| formula | space group | system | theory | remark | result |
|---|---|---|---|---|---|
| amorphous indium-zinc oxide (1:2 In:Zn) | - | O atom (bonded to 2 In and 2 Zn; 3.66 Å from the defect) at an O vacancy (charge +2; the missing O was bonded to 2 In and 2 Zn; nearest metals Zn at 1.9 Å, In at 1.9 Å, Zn at 2.0 Å, In at 2.5 Å and Zn at 3.0 Å) | HSE06 on r2SCAN geometries | such values missed their lab check; a learned potential made the glass | quadrupole coupling C_Q of ¹⁷O 1.51 MHz |
| an O vacancy with added NH near the interface of monoclinic HfO2(001) on amorphous SiO2 | - | 0.7 Å into the monoclinic HfO2 from interface 1 | HISS | one site in one model; a metastable level in HSE06; the passivant doesn't stay bonded at the defect; the same calculation in HSE06 missed its lab check | transition level above valence band of monoclinic HfO2 (-1/-2) 5.29 eV |
| the reaction RhCl(CO)2* → Rh(CO)2* + Cl* on Si-terminated MnP-type RhSi(011) (axes b < a < c) precovered with 7.6 Cl per nm² | - | 1.58 nm² cell | RPBE//rev-vdW-DF2 | the layer rearranges into a higher form than its reference, and a lower one may exist; an adsorbed state may be short-lived; the reactant is unbound in this method, so this means little; the top lies below the separated reactants or products | activation barrier from the adsorbed reactant -0.02 eV |
| ferroelectric orthorhombic (Pca2_1) Hf0.5Zr0.5O2(001) sandwiched between TaN(110) electrodes under short-circuit conditions | - | 8 cation planes thick, ordered alloy, rock-salt TaN strained to fit the film, abrupt single-domain model, polarization counted from cubic fluorite | RPBE on r2SCAN+rVV10 geometries | the same calculation in r2SCAN+rVV10 missed its lab check; includes any change in the interface's bonding | change in the electron barrier on polarization switching (pointing away from the electrode minus toward it) 0.72 eV |
| chlorinated m-HfO2(-111) with 2.3 on-top Cl and 6.9 bridge-site Cl per nm² | - | recoil ejection of Cl from the surface, kick along the outward normal to the Cl atom, which has 3 Cl-Hf bonds to the surface and lies 0.47 Å below the highest atom, 1.31 nm² cell at 0 K | r2SCAN+rVV10 on r2SCAN geometries | not checked against measurements | frozen-atom removal energy (to take neutral Cl far away with every atom frozen) 5.24 eV |
| gas-phase reaction (MeCp)PtMe3 + CH3CH2OH → Pt(CH3CH2O)(CH3)3 + MeCpH | - | MeCpH: 1-methylcyclopentadiene | ωB97X-D3(BJ) | - | Pt-C distance (reacting bond in the first reactant) 2.31 Å; Pt-C Mayer bond order (reacting bond in the first reactant) 1.36; Hirshfeld charge on the Pt in the first reactant 0.49 e; H-O distance (reacting bond in the second reactant) 0.96 Å; H-O Mayer bond order (reacting bond in the second reactant) 0.98 |
| (2×2)-O/Ru(0001), 0.25 ML in hcp hollow sites | - | band of the rock of CH3 bonded to N (mixed with the antisymmetric deformation of CH3 bonded to N; the highest in wavenumber of 3 such; 4 modes per cell) at the reacting site after the step Hf(NMe2)4 → Hf(NMe2)3* + NMe2*, 1.0 nm² cell | r2SCAN+rVV10 | such values missed their lab check in r2SCAN+rVV10; the product may have lower forms | harmonic wavenumber (intensity-weighted mean) 1258 cm-1 |
| the gas-phase ligand exchange RhCl(PF3)2 + SiH(CH3)3 → RhH(PF3)2 + SiCl(CH3)3 | - | - | ωB97M-V//ωB97X-D3(BJ) | not checked against measurements | reaction enthalpy at 298 K -25.0 kJ/mol; Gibbs energy of reaction at 100 °C and 1 bar -26.9 kJ/mol; Gibbs energy of reaction at 200 °C and 1 bar -28.0 kJ/mol; Gibbs energy of reaction at 300 °C and 1 bar -29.2 kJ/mol; Gibbs energy of reaction at 400 °C and 1 bar -30.6 kJ/mol |
| amorphous indium-zinc oxide (1:5 In:Zn) | - | O atom (bonded to 2 In and 2 Zn at 1.90 to 2.18 Å), defect-free, quenched sample 5 | LAK on r2SCAN geometries | such values missed their lab check; a learned potential made the glass | quadrupole coupling C_Q of ¹⁷O -2.46 MHz |
| Ruddlesden-Popper Sr5Ti4O13 with 1 La for Sr and 1 Sc for Ti in 2 formula units | - | lowest arrangement found, stress-free, space group P1, the ideal Ruddlesden-Popper cell's axes a ≤ b, single domain at 0 K and fixed strain | LDA | the same calculation in r2SCAN+rVV10 missed its lab check; the cell is polar, so this may be a frozen ferroelectric's response | permittivity between fields of ±1 MV/cm (along a) 124; polarization induced by 1 MV/cm (along a, in the stiffer sense) 9.65 μC/cm²; energy density stored at 1 MV/cm (along a, in the stiffer sense) 4.22 J/cm³; polarization induced by 1 MV/cm (along a, in the softer sense) 12.15 μC/cm²; energy density stored at 1 MV/cm (along a, in the softer sense) 4.82 J/cm³ |
| N on O's site near the interface of amorphous Al2O3 on amorphous In3GaZn2O8 | - | 5.3 Å into the amorphous Al2O3 from interface 1, at a site bonded to 4 Al | HISS | one site in one model; the same calculation in HSE06 missed its lab check | effective correlation energy U (charge 0) 0.69 eV |
| rutile GeO2 | P42/mnm | Al on Ge's site next to Sb on Ge's site, charge 0 | r²SCAN | such values missed their lab check | initial-state Ge 2p binding-energy shift from the perfect crystal (one atom 4.2 Å from the defect's centre) -0.24 eV; initial-state Ge 2p binding-energy shift from the perfect crystal (one atom 4.4 Å from the defect's centre) 0.18 eV |
| bare monoclinic ZrO2(-111) | - | Cl atom (in Cl3Si; bonded to Si, and to Zr of the surface; Cl-Si 2.13 Å, Cl-surface Zr 3.11 Å) of the adsorbed product of the step SiCl3* → SiCl2* + Cl* (earlier: Si2Cl6 dissociates at its bond to SiCl3; SiCl3 = trichlorosilyl), coverage 0.75 per nm² | PBEsol ΔSCF on r2SCAN+rVV10 geometries | its lab check passed, but had no case like this; the product may have lower forms | core-level Cl 2p3/2 binding energy (from the vacuum level of the adsorbate-free surface, calibrated to one measured line) 203.79 eV |
| reaction Ti(N(CH3)2)3(Cp)* → Ti(cyclo[CCHCHCHCH])(N(CH3)2)3* + H* on Si-terminated C54-TiSi2(111) precovered with 7.7 CH3 per nm² | - | 1.82 nm² cell | r2SCAN+rVV10//rev-vdW-DF2 | the same calculation in rev-vdW-DF2 missed its lab check on clean surfaces' barriers; the barrier may be too high, as the path starts above the reactants' lowest state; the surface itself rearranges; the layer rearranges into a higher form than its reference, and a lower one may exist | energy of the transition state relative to the gas-phase reactant 2.09 eV |
| defect complex of an oxygen vacancy and an added nitrogen atom near the a-Al2O3/a-InGa3Zn2O8 heterointerface | - | 0.3 Å into the amorphous InGa3Zn2O8 from interface 1 | r²SCAN | one site in one model; one charge is only metastable; the glass itself may hold the carrier; the passivant doesn't stay bonded at the defect; a nearby site is lower; a lower state of another sort isn't counted; includes a wider rearrangement of the stack; an unsure charge correction; its depth differs with its charge; the same calculation in HSE06 missed its lab check | transition level above valence band of amorphous InGa3Zn2O8 (+5/+4) -0.17 eV |
| amorphous Ga-Zn oxide (Ga:Zn = 1:1) | - | Zn atom (bonded to 4 O; 2.98 Å from the defect) at interstitial H (charge -1; as a hydroxyl; nearest metals Zn at 2.4 Å, Zn at 2.5 Å, Ga at 2.6 Å, Zn at 2.7 Å and Ga at 2.9 Å) | r²SCAN | such values missed their lab check; a learned potential made the glass; metals trap two of the electrons | quadrupole coupling C_Q of ⁶⁷Zn 29.1 MHz; field-gradient asymmetry η 0.55 |
| gaseous Mo(NH2)4 | - | name: tetraamidomolybdenum | binary-encounter-Bethe (BEB) theory on G0W0 levels//ωB97X-D3(BJ) | not checked against measurements | total electron-impact ionization cross section at 8 eV 0.651 Å²; total electron-impact ionization cross section at 10 eV 1.54 Å²; total electron-impact ionization cross section at 12 eV 2.97 Å²; total electron-impact ionization cross section at 15 eV 5.40 Å²; total electron-impact ionization cross section at 20 eV 9.48 Å²; total electron-impact ionization cross section at 30 eV 14.7 Å² |
| wurtzite Zn0.67Mg0.33O with Ce on 4.17% of the cation sites and compensating vacancies on 4.17% of the cation sites | - | stress-free, one quasi-random Zn28Mg16Ce2O48 cell, uniform polarization reversal through the layered hexagonal structure | r2SCAN+rVV10 | this method missed its lab check; real films switch at far lower fields | intrinsic coercive field from the path's steepest slope (forward) 6.9 MV/cm; intrinsic coercive field from the path's steepest slope (backward) 9.5 MV/cm |
| aluminum nitride | - | pair made of a zinc substitutional on aluminum and a nitrogen-site vacancy (Zn_Al–V_N), net spin 1 μB at charge +1 and 0 μB at charge 0 | HISS | this method missed its lab check | transition level above valence band (+1/0) 2.02 eV; transition level below conduction band (+1/0) 4.60 eV |
| c-indium oxide | - | zinc substitutional on indium (Zn_In), C2-symmetric In site, neutral, 1 unpaired electron, 1e20 defects/cm³ | PBEsol (partly with r2SCAN force constants) + T-matrix and Boltzmann transport | the same calculation in r2SCAN missed its lab check; leaves out scattering by the defect's spin or reorientation; the change in the bonds probably reaches beyond the atoms calculated; sensitive to a small gap between the defect's levels | lattice thermal conductivity at 200 K 19.4 W/(m K); lattice thermal conductivity at 400 K 8.72 W/(m K); lattice thermal conductivity at 600 K 5.87 W/(m K) |
| hydroxylated β-Ga2O3(010), with 5.8 terminal OH and 5.8 bridging OH per nm² | - | reaction O-SnMe3* + H2O → O-SnMe2(OH)* + CH4 (co-reactant's ligand exchange; following O-H* + SnMe4 → O-SnMe3* + CH4; the grafted Sn is bonded to one O of the surface), 1.37 nm² cell | ωB97M-V//r2SCAN+rVV10 | not checked against measurements | adsorption energy before reaction (negative if bound) -0.92 eV; reaction energy (from the separated reactants to the separated products) -0.98 eV; reaction energy (from the separated reactants to the separated products, at the best site found) -0.99 eV; reaction energy (from the separated reactants to the adsorbed products, before desorption) -1.16 eV; desorption energy of the gaseous product 0.18 eV |
| zircon (ZrSiO4) | - | nitrogen substitutional on oxygen (N_O), net spin 1 μB at charge +2 and 0 μB at charge +1, in a metastable form at charge +1 | HSE | one charge is never the lowest (negative U); the same atoms are lower as another defect; such values missed their lab check | relaxation energy (charge +2, from the geometry of charge +1) 1.23 eV; Huang Rhys factor (charge +2, from the geometry of charge +1) 22; effective phonon energy (charge +2, along the +2/+1 configuration coordinate) 49 meV; relaxation energy (charge +1, from the geometry of charge +2) 1.29 eV; Huang Rhys factor (charge +1, from the geometry of charge +2) 23; effective phonon energy (charge +1, along the +2/+1 configuration coordinate) 51 meV |
| Fd-3m Ge_(1−x)Zn_x with x = 1.56% (6.8×10²⁰ substitutional Zn atoms per cm³) | - | periodic array of neutral dopants, at the undoped r2SCAN lattice, conduction band edge taken at L | r²SCAN | the same calculation in HSE06 missed its lab check | change from spin-orbit coupling in the optical effective mass (undoped host with as many holes in rigid bands) 9 % |
| amorphous In-Zn oxide (In:Zn = 2:1) | - | In atom (neighbours O at 2.03, 2.07, 2.15, 2.21 and 2.33 Å; nearest metal In at 3.10 Å; 2.47 Å from the defect) at an O vacancy (charge +2; the missing O was bonded to 3 In; nearest metals In at 1.9 Å, In at 2.2 Å, In at 2.5 Å, In at 3.0 Å and In at 3.2 Å) | LAK on r2SCAN geometries | such values missed their lab check, which had only other elements; a learned potential made the glass | quadrupole coupling C_Q of ¹¹⁵In -257 MHz; field-gradient asymmetry η 0.32 |
| amorphous In-Zn oxide (In:Zn = 1:3) | - | In atom (with a share of the trapped electrons; neighbours O at 2.12, 2.17, 2.25 and 2.30 Å; nearest metal In at 2.85 Å; 4.11 Å from the defect) at interstitial H (charge -1; as a hydroxyl; nearest metals Zn at 2.5 Å, In at 2.5 Å, Zn at 2.6 Å, In at 2.7 Å and Zn at 2.7 Å) | LAK on r2SCAN geometries | such values missed their lab check, which had only other elements; a learned potential made the glass; it may ionize in a larger cell; metals trap two of the electrons, and in HSE06 such forms are almost never as stable as charge +1; the sign means little, as η is near 1 | quadrupole coupling C_Q of ¹¹⁵In 243 MHz; field-gradient asymmetry η 0.93 |
| Si–Si bond of the Si cluster SiH(OH)2–SiH3 oxidized by aqueous CH3C(O)OOH in the presence of HF | - | 3 further explicit waters, etchant at 1 mol/L, its parts already together, multistep oxidation | ωB97M-V/C-PCM//B3LYP-D4 | this method missed its lab check; the change with temperature is unreliable | log10 of the Eyring rate per bond in s⁻¹ (80 °C, 1 mol/L of preassociated etchant) 1.1 |
| N at a subsurface interstitial site of the Ni/Si-terminated NiSi(010) surface | - | axes b < a < c, 1.7 N atoms/nm², most stable site 2.15 to 4.3 Å deep | rev-vdW-DF2 | this method missed its lab check on pure metals; run without spin, though it may be magnetic | absorption energy (N taken from gaseous NH3 minus 3/2 H2, negative if exothermic) 2.37 eV; energy relative to N on the surface 2.58 eV |
| clean Ir(111) | - | Cl atom (bonded to Si) of intact adsorbed SiMe2Cl2, coverage 0.98 per nm² | r2SCAN ΔSCF on r2SCAN+rVV10 geometries | its lab check passed, but had no case like this; at best metastable, as a reacted form is lower; the hole is probably overscreened in this small cell; a charge-transfer final state, so the main line may lie higher | core-level Cl 2p3/2 binding energy (from the Fermi level, calibrated to one measured line) 199.86 eV |
| the second transition state in the aqueous cleavage of the Si-N bond of Si(NH2)2(OH)-NHSiH3 (a cluster model of silicon nitride) by water | - | 2 further explicit waters, in pure water, associative path; at this point: H transfer | B3LYP-D4/C-PCM | - | Si-N distance (bond to the leaving group) 1.930 Å; magnitude of the imaginary frequency 894 cm-1 |
| clean InAs(111)B-2×2 | - | neutral Zn atom on In's site, 1.92 nm² cell | r2SCAN+rVV10 | - | mean length of the Zn atom's bonds to the host (in the second atomic layer) 2.44 Å; mean length of the Zn atom's bonds to the host (in the fourth atomic layer) 2.48 Å; mean length of the Zn atom's bonds to the host (in the sixth atomic layer) 2.45 Å |
| α-alumina | - | pair made of a lanthanum substitutional on aluminum and an yttrium substitutional on aluminum (La_Al–Y_Al), charge -1, spin 1/2, about C1 symmetry, nucleus: O with 3 Al at 1.80 to 2.00 Å and 1 La at 2.43 Å, 3.09 Å from the atom with the most spin | PBEsol on HSE06 geometries | - | isotropic ¹⁷O hyperfine coupling a -62.7 MHz; axial ¹⁷O hyperfine coupling b (A∥ = a + 2b) -2.59 MHz; quadrupole coupling eQVzz/h of ¹⁷O 3.59 MHz; net spin on the atom (in its Voronoi cell) 0.052 electrons |
| fluorinated anatase TiO2(101), with 10.3 F per nm² | - | reaction Ti* + 4 F* + 2 HNMe2(g) → Ti vacancy + TiF2(NMe2)2(g) + 2 HF(g) at a top Ti atom (originally bonded to 4 O and 2 F), 1.16 nm² cell | r2SCAN+rVV10 | this method missed its lab check on which materials etch | overall reaction energy per atom removed 5.38 eV |